DFT results

- MnPd<sub>4</sub>Zn<sub>3</sub> [Pmmm]: PET-OMat-S (machine-learned potential) heat of formation -0.5 eV per atom
- Ba<sub>2</sub>Ga<sub>3</sub>Si [Fmmm], neutral Ga-on-Si antisite, 24-atom cell, from the pure elements: PBEsol defect formation enthalpy ΔH<sub>f</sub> 0.2 eV
- Ti<sub>4</sub>Ru<sub>5</sub>Ga [P4/mmm]: PET-OMat-S (machine-learned potential) elastic stiffness coefficient c<sub>44</sub> 83.57 GPa, VRH Poisson's ratio 0.284, polycrystalline longitudinal elastic wave velocity v<sub>l</sub> 6.211 km s⁻¹, polycrystalline transverse sound velocity 3.411 km s⁻¹, Debye temperature from elastic constants 464.5 K
- NaSrCuF<sub>6</sub> [P312]: PBEsol+DMFT long-time d-shell moment in the paramagnet (maximum over sites) 1.794 μB, maximum instantaneous local moment of a d shell 1.842 μB
- HfNiGa [P-62m], (10-10) surface, 5.9 Å film: SG4 WF 3.9 eV
- Ag<sub>2</sub>Ga<sub>2</sub>STe<sub>3</sub> [C2], substitutional As on the Te site (site 1 of 2), 1 in 12: LDA (remark: doubtful: the moment doesn't fit the electron count, so bands are partly filled on this k-mesh) net magnetic moment of the simulation cell (spin only) 0.889 μB, max. atomic spin moment m<sub>s</sub> 0.375 μB
- VNi<sub>5</sub> [C2/m]: HISS calculated band gap E<sub>g</sub> 0.0 eV
- Cd<sub>2</sub>ZnSeTe<sub>2</sub>(100) surface [I-4m2], 11.0 Å film: rVV10 (remark: doubtful: it includes the strain energy of another functional's geometry) γ<sub>surf</sub> 0.4 J/m2
- Ti6VCrMn8 [I4/mmm]: r2SCAN G<sub>Hill</sub> 87.27 GPa, Young's modulus (Voigt–Reuss–Hill average) 230.2 GPa, maximum zone-centre phonon frequency ω<sub>max</sub> of the modelled cell 367.8 cm^-1, enthalpy of mixing ΔH<sub>mix</sub> from the P4/mmm end members Ti<sub>3</sub>VMn<sub>4</sub> and Ti<sub>3</sub>CrMn<sub>4</sub> 61.02 meV atom⁻¹, VRH Poisson's ratio 0.319, polycrystalline longitudinal elastic wave velocity v<sub>l</sub> 6.906 km s⁻¹
- NbSe<sub>2</sub> [P6<sub>3</sub>/mmc], substitutional Co on the Nb site (site 2 of 2), 1 in 12: r2SCAN (remark: doubtful) net magnetic moment of the simulation cell (spin only) 3.893 μB
- Ga<sub>3</sub>Al<sub>5</sub>P<sub>7</sub>As [R3m], neutral Ga vacancy (site 2 of 3), 48-atom cell, from the pure elements: PBEsol defect formation enthalpy ΔH<sub>f</sub> 4.6 eV
- AlGa<sub>2</sub>Si<sub>3</sub>P<sub>3</sub> [Cm]: PET-OMat-S (machine-learned potential) G<sub>Hill</sub> 52.31 GPa, Young's modulus (Voigt–Reuss–Hill average) 129.0 GPa, maximum zone-centre phonon frequency ω<sub>max</sub> of the modelled cell 486.6 cm^-1, enthalpy of mixing ΔH<sub>mix</sub> from the R3m end members AlSiP and GaSiP 0.403 meV atom⁻¹, VRH Poisson's ratio 0.233, empirically estimated Vickers hardness 7.898 GPa
- IrNi<sub>6</sub>Cu [Fmmm]: r2SCAN calculated band gap E<sub>g</sub> 0.0 eV
- Pd8Sn3Pb [Pm]: PET-MAD-S 1.6 (machine-learned potential) G<sub>Hill</sub> 24.66 GPa, Young's modulus (Voigt–Reuss–Hill average) 69.03 GPa, maximum zone-centre phonon frequency ω<sub>max</sub> of the modelled cell 186.2 cm^-1, enthalpy of mixing ΔH<sub>mix</sub> from the Pnma end members Pd<sub>2</sub>Sn and Pd<sub>2</sub>Pb 4.456 meV atom⁻¹, VRH Poisson's ratio 0.399, polycrystalline longitudinal elastic wave velocity v<sub>l</sub> 3.591 km s⁻¹
- Ca<sub>2</sub>GaAl<sub>2</sub> [C2/m], substitutional Sn on the Ga site, 1 in 6: r2SCAN substitutional energy 0.0 eV
- Ti3Nb2Ru5 [P4/mmm], (101) surface, 9.0 Å film: r2SCAN+SOC (remark: doubtful: it includes the strain energy of another functional's geometry) γ<sub>surf</sub> 2.9 J/m2